{"compound": "single oxygen vacancy flanked by 2 N that substitute for 2 O, near the interface of amorphous SiO₂ on amorphous InGaZnO₄", "system": "d_int = 0.8 Å (in a-InGaZnO₄, from interface #1)", "method": "DFT (r2SCAN)", "remark": "one site in one model; a metastable level in HSE06; involves a charge at which two N have bonded as N2 or its anion; includes a wider rearrangement of the stack; an unsure charge correction; the same calculation in HSE06 missed its lab check", "trap energy ET − EV for the +6/+5 transition, with respect to the a-InGaZnO₄ valence band [eV]": 1.01, "trap energy ET − EV for the +3/+2 transition, with respect to the a-InGaZnO₄ valence band [eV]": 1.19}
{"compound": "(2×2) adatom and rest-atom reconstruction of bare Si(111)", "system": "C atom (bonded to 3 H and C; one of 2 alike) of intact adsorbed acetylacetone (enol), adsorbed at an areal density of 0.65/nm²", "method": "HSE06 ΔSCF on r2SCAN+rVV10 geometries", "remark": "the real surface's full reconstruction is left out; at best metastable, as a reacted form is lower", "EB(C 1s) (adsorbate-free surface E_vac = 0, calibrated to one experimental line) [eV]": 289.30}
{"compound": "SiCl₂F₂* → SiClF₂* + Cl* on the Ni/Si-terminated NiSi(010) surface (lattice parameters b < a < c)", "method": "optB88-vdW//rev-vdW-DF2", "remark": "not checked against measurements", "reaction energy E_rxn, non-interacting separate adsorbates [eV]": -1.02}
{"compound": "pristine GaN(101̄0)", "system": "ordered monolayer of the amine C6H7N (R-NH2 → RNH2*, R = phenyl), coverage 2.43 molecules nm⁻², 2 per surface cell", "method": "BEEF-vdW on rev-vdW-DF2 geometries", "remark": "this kind of calculation missed its lab check; such changes were mostly too negative; protons moved, so the layer isn't quite the equation's product", "work function change upon coating (vacuum level shift, no band bending) [eV]": -0.95}
{"compound": "the reaction RuF5(g) + 5/6 Al(CH3)3(g) → Ru(s) + 5/6 AlF3(g) + 5/2 CH3F(g)", "method": "RPBE//rev-vdW-DF2", "remark": "this method missed its lab check, putting depositions too far uphill", "reaction energy (electronic) [eV]": -5.82, "Gibbs reaction energy at 200 °C, all gases at 1 bar each [eV]": -6.38, "Gibbs reaction energy at 300 °C, all gases at 1 bar each [eV]": -6.52, "Gibbs reaction energy at 400 °C, all gases at 1 bar each [eV]": -6.64}
{"compound": "W", "space_group": "Im3̄m", "system": "periodically ordered alloy containing 1 Au_W per 16 W lattice sites, charge-neutral W₁₅Au cell with Pm-3m symmetry, uniaxial tensile loading along [100], all other stress components relaxed to zero", "method": "DFT-PBEsol", "σ_true at 11.2% tensile strain [GPa]": 19.9, "σ_true at 12.5% tensile strain [GPa]": 19.8, "σ_true at 15% tensile strain [GPa]": 19.8, "σ_true at 17.5% tensile strain [GPa]": 18.2}
{"compound": "adsorbate-free Cu(111)", "system": "reaction Cu(acac)2 → Cu(acac)* + acac* (dissociative adsorption), lateral cell area of 0.88 nm²", "method": "r2SCAN+rVV10", "remark": "not checked against measurements", "reaction energy relative to the separated reactants [eV]": -2.29}
{"compound": "amorphous InZnO_x (In/Zn = 2/1)", "system": "In atom (with a share of the trapped electrons; neighbours O at 2.09, 2.15, 2.21 and 2.34 Å; nearest metal Zn at 2.93 Å; 2.01 Å from the defect) at an O vacancy (charge 0; the missing O was bonded to 4 In; nearest metals In at 2.0 Å, In at 2.0 Å, In at 2.5 Å, In at 2.6 Å and In at 3.3 Å)", "method": "HSE06 on r2SCAN geometries", "remark": "such values missed their lab check, which had only other elements; a learned potential made the glass; it may ionize in a larger cell; includes a lasting rearrangement of the glass", "¹¹⁵In quadrupolar coupling constant C_Q [MHz]": 118, "electric-field-gradient (EFG) asymmetry η": 0.69}
{"compound": "non-crystalline In–Ga–Zn oxide with [In]:[Ga]:[Zn] = 1:4:1", "system": "O atom (bonded to 3 Ga; 3.02 Å from the defect) at an O vacancy (charge +2; the missing O was bonded to 2 Ga and 1 Zn; nearest metals Zn at 2.0 Å, Ga at 2.3 Å, Ga at 2.6 Å, In at 3.0 Å and Ga at 3.7 Å)", "method": "DFT (r2SCAN)", "remark": "not checked against measurements; a learned potential made the glass; includes a lasting rearrangement of the glass; without the cell's charged background, about 0.2 eV higher per unit of positive charge; with the core hole its sign may differ", "initial-state O 1s core-level binding energy shift relative to the O average in the defect-free film [eV]": -0.14, "defect-induced initial-state shift in the O 1s binding energy of the same atom [eV]": 0.14}
{"compound": "SiH₂I₂* → SiH₂I* + I* on Br-precovered, Si-terminated TaSi₂(101̄2) (7.9 Br/nm²)", "system": "lateral cell area: 1.53 nm²", "method": "RPBE//rev-vdW-DF2", "remark": "the surface itself rearranges; the layer rearranges into a higher form than its reference, and a lower one may exist; an adsorbed state may be short-lived; the layer has a lower arrangement that the search missed; may include a further rebuilding of the surface; only an estimate, as no saddle converged", "activation energy of the reverse reaction from the separately adsorbed products [eV]": 1.93}
{"compound": "amorphous GaZnO_x (Ga/Zn = 1/5)", "system": "quenched sample no. 7, free of defects", "method": "HSE06 ΔSCF on r2SCAN geometries", "remark": "such values missed their lab check; a learned potential made the glass", "shift in mean XPS binding energy difference (O 1s − Ga 2p), referenced to crystalline β-phase Ga₂O₃ [eV]": -0.35, "shift of the mean ΔBE (O 1s − Zn 2p) from its value in crystalline ZnO [eV]": -0.37}
{"compound": "gas-phase dissociative ionization e⁻ + MoCl5(OSiMe3) → MoCl5⁺ + OSiMe3 + 2 e⁻", "method": "B2GP-PLYP-D3(BJ)//ωB97X-D3(BJ)", "remark": "not checked against measurements", "thermochemical threshold at 0 K [eV]": 11.91}
{"compound": "TiN", "space_group": "Fm3̄m", "system": "periodically ordered alloy containing 1 Al_Ti per 8 Ti lattice sites, neutral Ti7AlN8 cell of symmetry Fm-3m, in tension along [100], other stresses relaxed", "method": "DFT (r2SCAN)", "interatomic distance of the most elongated Al-N neighbor pair at 0% strain in tension [angstrom]": 2.040, "interatomic distance of the most elongated Al-N neighbor pair at 1% strain in tension [angstrom]": 2.063, "interatomic distance of the most elongated Al-N neighbor pair at 2.5% strain in tension [angstrom]": 2.100, "interatomic distance of the most elongated Al-N neighbor pair at 5% strain in tension [angstrom]": 2.164, "interatomic distance of the most elongated Al-N neighbor pair at 7.5% strain in tension [angstrom]": 2.229, "interatomic distance of the most elongated Al-N neighbor pair at 10% strain in tension [angstrom]": 2.298}
{"compound": "non-crystalline In–Ga–Zn oxide with [In]:[Ga]:[Zn] = 5:1:6", "system": "O atom (neighbours Zn at 1.85 Å (which has 3 O), Ga at 1.85 Å (4 O), Zn at 2.00 Å (4 O), Zn at 2.40 Å (4 O); 3.93 Å from the defect) at an O vacancy (charge +2; the missing O was bonded to 1 In and 3 Zn; nearest metals Zn at 2.2 Å, In at 2.3 Å, Zn at 2.3 Å, Zn at 2.9 Å and Zn at 3.7 Å), convolved with a 1 eV broadening function, energies calibrated on the observed peak of ZnO", "method": "LAK with a full core hole on r2SCAN geometries", "remark": "not checked against measurements; a learned potential made the glass; includes a lasting rearrangement of the glass", "O K-edge XANES peak height (absolute cross section, peak 1 of 4) [Mb]": 1.03, "O K-edge absorption cross section at the 2nd of 4 peaks [Mb]": 0.96, "O K-edge XAS peak height (absolute cross section, 3rd of 4 peaks) [Mb]": 0.38, "σ_abs at the 4th of 4 O K-edge maxima [Mb]": 0.42}
{"compound": "nitrided SiO₂ film on a 4H-SiC(112̄0) substrate", "system": "C atom (bonded to 1 C at 1.65 Å and 3 Si at 1.92 to 1.94 Å; bonded to the added C; 3.8 Å into the 4H-SiC from the interface) at C on Si's site (charge 0; 3.7 Å into the 4H-SiC from the interface) in a stack", "method": "hybrid DFT (HSE06)", "remark": "one small model of the interface", "IAO atomic charge of carbon in the electronic ground state [e]": -0.77}
{"compound": "reaction CO* → C* + O* on Si-terminated HfSi(210) (axes b < c < a)", "method": "rev-vdW-DF2", "remark": "this method missed its lab check; the surface itself rearranges", "ETS − EIS, with the adsorbed reactant as initial state [eV]": 1.44, "transition-state energy relative to the gas-phase reactant [eV]": 0.01}